First-principles data

PBE0-D3(BJ) on r2SCAN+rVV10 geometries predicts that the reaction Si-CH3 + H2S → Si-SH + CH4 of one molecule with one Si-CH3 bond in hydrogenated amorphous silicon carbonitride (SiCN:H) with 39% H (modelled as Si36N22C28H54) (at one 1.86 Å bond picked as typical, with the attacked Si bonded to 2 N and 2 C, and the leaving C to 3 H and 1 Si at angles of 110°, 111° and 112° to the bond) (remark: the glass is a bond-switching model) has a calculated Γ-point band gap of the cell before the molecule is introduced of 5.39 eV, a calculated Eg(Γ) of the cell in the reactant complex of 5.41 eV, a calculated E_LUMO − E_HOMO at Γ for the TS cell of 5.24 eV and a calculated Γ-point electronic gap of the cell in the reaction's final state of 5.48 eV. PBE0-D3(BJ) on r2SCAN+rVV10 geometries gives the reaction Si-O + H2O → Si-OH + H-O of one molecule with one Si-O bond in Al₂SiO₅ (amorphous) (single site picked for low TS energy, d(Si–O) = 1.61 Å, attacked Si coordination 4 O, leaving O coordination 1 Si + 1 Al, ∠Si–O–Al = 122°) (remark: a learned potential made the glass; the attacked bond doesn't fully break) a calculated E_LUMO − E_HOMO at Γ for the TS cell of 6.58 eV and a calculated Γ-point electronic gap of the cell in the reaction's final state of 6.72 eV. PBE0-D3(BJ) on r2SCAN+rVV10 geometries gives the reaction Ta-O + HF → Ta-F + H-O of one molecule with one Ta-O bond in amorphous Ta2O5 (at one 2.07 Å bond picked as typical, with the attacked Ta bonded to 6 O, and the leaving O to 3 Ta at angles of 106° and 106° to the bond) (remark: a learned potential made the glass; the attacked bond doesn't fully break) a calculated Γ-point electronic gap of the cell in the reaction's final state of 5.41 eV. PBE0-D3(BJ) on r2SCAN+rVV10 geometries gives the reaction P-O + H2O → P-OH + H-O of one molecule with one P-O bond in P2O5-SiO2 glass with an atomic ratio Si:P of 8:1 (model composition Si₃₂P₄O₇₄) (a single typical 1.59 Å bond between the attacked P (bound to 4 O) and the leaving O (bound to 2 P, bond angle 133°)) (remark: the glass is a bond-switching model; the highest of 2 saddles; the H passes by way of another atom; a higher saddle may lie on the way) a calculated E_LUMO − E_HOMO at Γ for the TS cell of 7.18 eV. PBE0-D3(BJ) on r2SCAN+rVV10 geometries predicts that the reaction Al-N + NH3 → Al-NH2 + H-N of one molecule with one Al-N bond in AlN (amorphous) (site: one bond selected for low TS energy, length: 1.86 Å, attacked Al neighbours: 4 N, leaving N neighbours: 4 Al, angles to the bond at N: 86°, 107°, 162°) (remark: a learned potential made the glass) has a calculated Γ-point band gap of the cell before the molecule is introduced of 4.21 eV and a calculated Eg(Γ) of the cell in the reactant complex of 4.35 eV. PBE0-D3(BJ) on r2SCAN+rVV10 geometries predicts that the reaction Al-O + HF → Al-F + H-O of one molecule with one Al-O bond in HfAl₂O₅ (amorphous) (for one representative 1.74 Å Al–O bond, attacked Al coordinated by 4 O, leaving O by 3 Al, at 111° and 133° to the breaking bond) (remark: a learned potential made the glass; the molecule splits at another bond first; the attacked bond doesn't fully break) has a calculated Γ-point electronic gap of the cell in the reaction's final state of 6.36 eV. PBE0-D3(BJ) on r2SCAN+rVV10 geometries gives the reaction Si-C + H2O → Si-OH + H-C of one molecule with one Si-C bond in amorphous SiOCN network in which 11% of the atoms are hydrogen (simulation cell Si₄₀O₄₀N₁₈C₁₀H₁₄) (at a representative 1.86 Å Si–C bond, attacked Si coordinated by 2 O, 1 N and 1 C, leaving C by 2 H and 2 Si at 109°, 110° and 112° to the bond) (remark: the glass is a bond-switching model) a calculated Γ-point band gap of the cell before the molecule is introduced of 6.46 eV, a calculated Eg(Γ) of the cell in the reactant complex of 6.50 eV, a calculated E_LUMO − E_HOMO at Γ for the TS cell of 6.32 eV and a calculated Γ-point electronic gap of the cell in the reaction's final state of 6.47 eV. r2SCAN+rVV10 gives the reaction Si-O + HF → Si-F + H-O of one molecule with one Si-O bond in Zn₂SiO₄ (amorphous) (at one 1.65 Å bond selected for low product energy, attacked Si coordinated by 4 O, leaving O by 1 Si and 2 Zn, its other bonds at 119° and 123° to the breaking bond) (remark: a learned potential made the glass) a calculated Γ-point band gap of the cell before the molecule is introduced of 2.74 eV. PBE0-D3(BJ) on r2SCAN+rVV10 geometries gives the reaction Si-H + HBr → Si-Br + H2 of one molecule with one Si-H bond in amorphous silicon nitride with 20 at.% incorporated H (SiN:H, simulated as Si₄₄N₆₂H₂₆) (for one 1.48 Å bond picked to give a low-energy transition state, where H bonded to 1 Si is displaced from a four-coordinate Si (H at 1.48 Å, N at 1.72, 1.73 and 1.75 Å)) (remark: the glass is a bond-switching model) a calculated Γ-point band gap of the cell before the molecule is introduced of 5.20 eV, a calculated Eg(Γ) of the cell in the reactant complex of 5.19 eV, a calculated E_LUMO − E_HOMO at Γ for the TS cell of 4.29 eV and a calculated Γ-point electronic gap of the cell in the reaction's final state of 5.23 eV. PBE0-D3(BJ) on r2SCAN+rVV10 geometries gives the reaction Ti-O + HF → Ti-F + H-O of one molecule with one Ti-O bond in TiO₂ (amorphous) (single reaction site picked for a low TS: breaking bond 1.88 Å, first shell of attacked Ti 6 O, first shell of leaving O 3 Ti, angles to the bond at leaving atom 94° and 131°) (remark: a learned potential made the glass) a calculated Γ-point band gap of the cell before the molecule is introduced of 4.97 eV and a calculated Eg(Γ) of the cell in the reactant complex of 4.99 eV. PBE0-D3(BJ) on r2SCAN+rVV10 geometries gives the reaction Si-CH3 + HCl → Si-Cl + CH4 of one molecule with one Si-CH3 bond in hydrogenated amorphous silicon carbide (a-SiC:H, 42 at.% H, Si₄₀C₄₄H₆₀ cell) (at one 1.89 Å bond picked for a low product, with the attacked Si bonded to 4 C, and the leaving C to 3 H and 1 Si at angles of 104°, 109° and 122° to the bond) (remark: the glass is a bond-switching model; the highest of 2 saddles) a calculated E_LUMO − E_HOMO at Γ for the TS cell of 4.33 eV. PBE0-D3(BJ) on r2SCAN+rVV10 geometries gives the reaction Si-C + HF → Si-F + H-C of one molecule with one Si-C bond in amorphous SiBCN with 8% H (modelled as Si28B24N54C8H10) (at one 1.77 Å bond picked for a low product, with the attacked Si bonded to 2 N and 1 C, and the leaving C to 1 B and 2 Si at angles of 110° and 117° to the bond) (remark: the glass is a bond-switching model; this glass's gap and easiest reactions may be those of defects; the molecule splits at another bond first; the attacked bond doesn't fully break) a calculated Γ-point electronic gap of the cell in the reaction's final state of 3.93 eV.